Simulation summary

| Formula | Space group | Functional | Theoretical band gap [eV] |
|---|---|---|---|
| trigonal Li2S8V7 | P-3m1, No. 164 | HSE | 2.6 |
| orthorhombic Ga2S3SeSr | Fddd, No. 70 | HSE | 3.6 |
| hexagonal CsMnSe2 | P6222, No. 180 | HSE | 0.6 |
| La2BiO2 | Cmce | HSE06 with spin-orbit coupling | 0.4 |